First-principles data

Within PBE0-D3(BJ), gaseous ReBr3 is found to have a dipole moment of the molecule, μ of 0.76 D, an E_HOMO of -6.72 eV, a computed HOMO–LUMO gap of 2.96 eV, a ZPVE of 5.8 kJ mol⁻¹, a S⦵(298 K) of 390 J/(mol K) and a harmonic vibrational frequency of the most intense IR band of 289 cm-1.
Within scalar-relativistic r2SCAN, an isolated pair of neutral Ne and Ag atoms (lowest electronic state found, positive if the Ag end is positive) is found to have a dipole moment at R = 1.1 Å of -6.10 D, a dipole moment at R = 1.2 Å of -4.94 D, a dipole moment at R = 1.3 Å of -4.21 D, a dipole moment at R = 1.4 Å of -3.71 D, a dipole moment at R = 1.5 Å of -3.34 D and a dipole moment at R = 1.6 Å of -3.01 D.
gaseous Nb(C9H20N3)(NMe2)4 (C9H20N3 has SMILES CCN=C([N-]C(C)(C)C)N(C)C) (from the crystal with space group P21/c, 4 formula units per primitive cell, hypothetical packing copied from the Ta analogue) was studied in rev-vdW-DF2, where its magnitude of the molecular dipole equals 1.42 D, its lowest normal-mode frequency (harmonic) equals 34 cm-1 and its average Nb–N bond length equals 2.130 Å.
Within rev-vdW-DF2, gaseous Al(C2H6Se)Cl3 (C2H6Se has SMILES C[Se]C) (from the crystal with space group Pbcm, 4 formula units per primitive cell) is found to have a magnitude of the molecular dipole of 6.31 D, a lowest normal-mode frequency (harmonic) of 36 cm-1, an average Al–Cl bond length of 2.123 Å and an average Al–Se bond length of 2.533 Å.